Calculated properties

lithium metaborate (LiBO$_2$) in No. 33 | r2SCAN, at 0 K, by one route | spontaneous polarisation 7.0 μC/cm²
ordered Hf$_{0.5}$Zr$_{0.5}$Ni in No. 51 | r²SCAN | energy of formation -0.5 eV per atom
VLi$_4$O$_4$F in No. 4 | r²SCAN | density 2.59 g/cm³ | energy above competing phases 7 meV/atom | cohesive energy 4.99 eV/atom
sanbornite (barium disilicate) | HSE | net moment 0.0 μB per atom
V$_2$InNa$_3$O$_8$ in No. 12 | r²SCAN | volume 13 Å³ per atom
silver bismuth selenide (AgBiSe$_2$) in No. 227 | r2SCAN+rVV10 | energy of formation -0.3 eV per atom [experiment: AgBiSe2 (P-3m1): formation enthalpy = -94.1 kJ/mol (298 K, EMF)]
OsCsCl$_6$ in No. 216 | HSE | theoretical band gap 2.3 eV
SrB2O4 in C2/c | r²SCAN | density 3.35 g/cm³ | cohesive energy 6.56 eV/atom
ZnCo$_2$Ce in No. 225 | GGA-PBE | net moment 0.0 μB per atom
AuMgBa in No. 62 | GGA-PBE | density 6.63 g/cm³ | energy above competing phases -23 meV/atom | cohesive energy 2.71 eV/atom | states at Fermi level 0.79 per eV per atom
perovskite MnVO3 in Pnma, double counting: following, kelvin: 600 | PBEsol+DMFT at 600 K | magnetic ions' share of the states at the poorer edge of the gap by DMFT, taken as 0 if there is no gap or a wide band sets it 0.0 %
Sr$_2$LuO$_5$B in No. 6 | HSE | volume 14 Å³ per atom